| formula | space group | system | functional | remark | surface energy [J m-2] |
|---|---|---|---|---|---|
| BaSnBi2 | Cmcm | (001) surface, 9.0 Å film | HSE06 | doubtful: it includes the strain energy of another functional's geometry | 0.27 |
| Ag2Cu7 | Immm | (110) surface, 8.4 Å film | r2SCAN | - | 1.33 |
| Sc5BiSe4 | No. 71 | (100) surface plane, 7.8 Å slab | HSEsol | doubtful: it includes the strain energy of another functional's geometry | 0.89 |
| Sr2CaIr | No. 62 | (010) surface plane, 14.5 Å slab | PBEsol | - | 0.45 |